Within PBEsol, La2IrAuSi2 (Imm2) (+3% uniaxial strain along [100], other dimensions held) is found to have an average DOS within approximately ±0.2 eV of the Fermi level of 0.662 states/eV per atom, a strain energy Es of 8.890 meV per atom and an axial stress under uniaxial loading (tensile positive) of 4.372 GPa.
Within SCAN, Cr3Si (Pm-3n) (-2% biaxial strain in the (110) plane) is found to have an average DOS within approximately ±0.2 eV of the Fermi level of 0.624 states/eV per atom.
Within PBEsol, BaFe2P2I2 (Immm) (+1% uniaxial strain along [100]) (remark: doubtful) is found to have an average DOS within approximately ±0.2 eV of the Fermi level of 0.389 states/eV per atom and an electron spin polarization in an energy window around EF of 0.49 %.
Within PBEsol, CoTi2P2Cl2 (Cm) is found to have an average DOS within approximately ±0.2 eV of the Fermi level of 0.721 states/eV per atom.
NbTiC2 (R-3m) was studied in PBE, where its average DOS within approximately ±0.2 eV of the Fermi level equals 0.323 states/eV per atom and its average vF equals 6.042 10⁵ m/s.
Within PBE, CoAuSn₈ (C222) is found to have an average DOS within approximately ±0.2 eV of the Fermi level of 0.431 states/eV per atom, a G_Hill of 26.18 GPa, a VRH Young's modulus of 67.61 GPa, a Poisson's ratio νH in the Hill approximation of 0.291, a longitudinal sound velocity vl (polycrystalline) of 3.329 km/s and a transverse sound velocity vt of the polycrystalline aggregate of 1.808 km/s.
Within r²SCAN+rVV10, Sr₂HfRuO₆ (P4/mmm) is found to have an average DOS within approximately ±0.2 eV of the Fermi level of 0.164 states/eV per atom, an electron spin polarization in an energy window around EF of -99.96 % and a maximum atom-resolved spin moment of 1.464 μ_B.
HfCoNiSi₂ (I4̄m2) was studied in PBEsol, where its average DOS within approximately ±0.2 eV of the Fermi level equals 0.693 states/eV per atom, its electron spin polarization in an energy window around EF equals 5.27 % and its maximum atom-resolved spin moment equals 0.286 μ_B.